Calculated properties

Compound & Space group & Case & Method & Remark & Result \\
\hline
CsAcTe2 & R-3m & (11-20) surface, 9.7 Å film & HSE06 & - & EA 2.1 eV \\
Al$_4$Si$_4$TeSe$_3$ & Pm, #6 & - & rev-vdW-DF2 & - & hole conductivity effective mass (directional harmonic mean) 0.336 m₀; modulus of rigidity (Hill average) 21.54 GPa; Hill-averaged Young's modulus 53.78 GPa; maximum zone-centre phonon frequency ω$_{max}$ of the modelled cell 483.3 1/cm; enthalpy of mixing ΔH$_{mix}$ from the R$\bar{3}$m end members AlSiTe and AlSiSe 4.516 meV atom⁻¹; Poisson's ratio ν$_H$ in the Hill approximation 0.248 \\
Mn$_{12}$AlGa$_3$ & Im$\bar{3}$m, #229 & - & PBEsol+DMFT & - & highest long-lived on-site d-electron moment in the paramagnetic (PM) phase 1.864 Bohr magnetons; max. instantaneous d moment 2.606 Bohr magnetons \\
FeCo$_5$Ga$_4$ & P4/mmm, #123 & - & HSE06 & doubtful: it includes the strain energy of another functional's geometry & E$_f$ -0.2 eV/atom \\
1T'-WTe2 & P21/m & sheet, 1 layer & r2SCAN+D3(BJ) & - & density of states within about 0.2 eV of the Fermi energy 0.132 states/eV per atom \\
Nb$_2$Pt & - & (101)-oriented slab, ~12 Å thick, outermost Nb replaced by Hf & HSE06 & - & density of states within about 0.2 eV of the Fermi energy 0.748 states/eV per atom \\
Ni$_5$Al (10$\bar{1}$0) & P$\bar{6}$2m, #189 & 7.4 Å thin film & LDA & - & net magnetization 0.2 μB/atom \\
CaGaI$_3$ (110) & C2/m, #12 & 6.5 Å thin film & HSEsol & - & EA 2.7 eV \\
Zr$_3$Rh$_2$PdAl$_2$In & Amm2, #38 & - & SevenNet-l3i5 (machine-learned potential) & doubtful: it relaxed to a cell whose proportions differ from the given one's by over 8% & E$_f$ -0.8 eV/atom \\
YScIn2N4 & Cmmm & neutral O interstitial, 32-atom cell, from the pure elements & r2SCAN & - & energy of formation 0.2 eV \\
Mg$_4$CuZn & - & (100)-oriented slab, ~13 Å thick, outermost Mg replaced by In & PBEsol & - & density of states within about 0.2 eV of the Fermi energy 0.394 states/eV per atom \\
Sb4Te3 & R-3m & - & HISS & - & calculated electronic gap between occupied and empty levels 0.109 eV \\
Ni$_2$AgTe$_3$ & P$\bar{3}$m1, #164 & neutral Ag-on-Ni antisite (next to 6 Te), supercell size: 36 atoms & r2SCAN & - & density of states within about 0.4 eV of the Fermi energy 0.303 states/eV per atom \\
TiV$_2$C$_2$ & Immm, #71 & N replacing C, 12.5% N-doped & HSE06 & - & density of states within about 0.4 eV of the Fermi energy 0.285 states/eV per atom \\
NiAl2 & Immm & (100) surface, 7.8 Å film & HSE06 & - & calculated band gap 0.0 eV \\
HfV$_3$Ga$_2$N$_2$ & P3m1, #156 & P replacing N (next to 3 Hf and 3 V), on 1 of 8 sublattice sites & MS0 & - & density of states within about 0.4 eV of the Fermi energy 0.565 states/eV per atom \\
RbHgF2Br & P21/m & - & r2SCAN & - & length of lattice vector a 6.619 Å; lattice parameter b 4.774 Å; lattice parameter c 8.218 Å; mass per unit volume 5.199 g cm⁻³; nearest-neighbor distance averaged over all atoms 2.343 Å; conventional unit cell angle β 96.55 degrees \\
Cu$_2$ZnSnSeTe$_3$ & Cm, #8 & - & HSE06 & doubtful & calculated band gap 0.5 eV \\
Sn2Te2Se & R-3m & sheet, 1 layer & r2SCAN+rVV10 & - & cleavage energy 0.3 J m-2 \\
Cs2SrSn2Se4 & C2/m & (010) surface, 6.3 Å film & HISS & doubtful: the cells may differ in a second way, such as a distortion that only some of them made, so their differences needn't come from the stated change & EA 2.4 eV \\
HfTiCu (100) & P4/nmm, #129 & 7.6 Å thin film & PBEsol & - & density of states within about 0.2 eV of the Fermi energy 1.135 states/eV per atom \\
2H-tantalum(IV) sulfide & - & Hf replacing Ta, 4.17% Hf-doped & SCAN+rVV10 & doubtful: the cells may differ in a second way, such as a distortion that only some of them made, so their differences needn't come from the stated change & density of states within about 0.4 eV of the Fermi energy 0.555 states/eV per atom \\
Sr2PtNSb & P4/mmm & neutral N vacancy, 30-atom cell & r2SCAN & - & mean radial displacement of the defect's first coordination shell (positive outward) -0.342 Å; maximum atomic displacement in the host lattice 0.342 Å \\
stannite Cu2HgSiTe4 & I-42m & - & HISS+SOC & - & calculated maximum gap around the Fermi energy 0.877 eV; calculated electronic gap between occupied and empty levels 0.877 eV \\
RbTlS$_2$O$_8$ & R32, #155 & Te replacing S, on 1 of 8 sublattice sites & r2SCAN & - & length of lattice vector a 4.944 Å; lattice parameter c 26.60 Å; ⟨d⟩ from the doped site to its 4 NNs 1.819 Å; lattice volume change on a per-atom basis 4.318 % \\
HfTi$_2$Fe$_3$IrRh$_2$Ga$_3$ & Cm, #8 & - & r2SCAN & - & enthalpy of mixing ΔH$_{mix}$ from the Imm2 end members HfTi$_2$Fe$_3$Rh$_3$Ga$_3$ and HfTi$_2$Fe$_3$Ir$_3$Ga$_3$ -0.992 meV atom⁻¹; density of states within about 0.4 eV of the Fermi energy 0.251 states/eV per atom \\
SrAuSbSe$_3$ & P2$_1$/m, #11 & Na replacing Sr, on 1 of 4 sublattice sites & OFR2 & doubtful: it includes the strain energy of another functional's geometry & ΔE$_{sub}$ 2.4 eV \\
ScCoP & Pnma, #62 & neutral vacant Sc site, supercell size: 24 atoms & HSE06 & - & density of states within about 0.4 eV of the Fermi energy 0.439 states/eV per atom \\
Al$_5$PAsSb$_3$ (11$\bar{2}$0) & R3m, #160 & 6.3 Å thin film & LDA & doubtful: the gap is so narrow that the bands may be crossed or inverted & calculated E$_g$ (direct) 0.148 eV \\
Sc$_4$C$_3$ & I$\bar{4}$3d, #220 & - & HSE06 & - & calculated maximum gap around the Fermi energy 1.062 eV; calculated electronic gap between occupied and empty levels 1.062 eV \\
In$_4$GaAlP$_6$ & P3m1, #156 & - & HSE06@PBE & - & calculated maximum gap around the Fermi energy 1.399 eV; calculated electronic gap between occupied and empty levels 1.399 eV \\
Ag2In & Pnma & (010) surface, 8.4 Å film & LDA & - & calculated band gap 0.0 eV \\